The (100) surface of BaCoSi2 (Pmmn) (3.9 Å film) was studied in PBEsol, where its DOS within ~0.2 eV of E_F equals 0.814 states/eV per atom. Within HSE06, a Ga(Si) center in rhombohedral SiO2 (R-3) (1 in 12) is found to have a lattice parameter a of 12.65 Å, a unit-cell edge length c of 7.450 Å, an average distance from the impurity site to the 4 nearest atoms of 1.810 Å and a volume change per atom of 0.300 %. Within SCAN+rVV10, the (001) surface plane of tetragonal ordered PbS0.8Se0.2 (I4/m) (11.9 Å film) is found to have an electron affinity χ of 3.13 eV. An As(S) center in monoclinic SiSSe (C2/m) (25% As) was studied in rVV10, where its total spin moment per cell equals 1 μB and its maximum spin magnetic moment on a single atom equals 0.344 μB. Within r²SCAN+SOC, the (001) surface plane of tetragonal Ir-Rh compound Ir5Rh4 (I4/mmm) (5.7 Å film) is found to have a WF of 5.21 eV. The (010) surface of Mn2B (Fddd) (5.3 Å film) was studied in r2SCAN (remark: doubtful), where its WF equals 3.85 eV. Within HSE06, the (001) surface plane of orthorhombic Au-Cu compound Au3Cu (Pmmn) (9.8 Å film) is found to have a WF of 4.98 eV. A H(i)^× center in monoclinic Pb4Cd3S7 (lead cadmium sulfide) (Cm) (42-atom cell, from the pure elements) was studied in r2SCAN, where its E_form equals 1.70 eV. Sr substituting for Ca in CaAg2Sn (Pmmn) (1 in 8) was studied in r2SCAN (remark: doubtful: it relaxed to a cell whose proportions differ from the given one's by over 8%), where its DOS within ~0.4 eV of E_F equals 0.263 states/eV per atom. Within HSE03, tetragonal CsKTl2Se4 (cesium potassium thallium selenide) (I422) is found to have a calculated energy band gap of 1.82 eV. Within r2SCAN, an Ag(i)^× center in tetragonal Sr-Ca-Ag compound Sr2CaAg2 (P4/mbm) (30-atom cell) is found to have a DOS within ~0.4 eV of E_F of 0.633 states/eV per atom. TaW3MoN5 (P3m1) was studied in PBEsol, where its DOS within ~0.4 eV of E_F equals 0.446 states/eV per atom.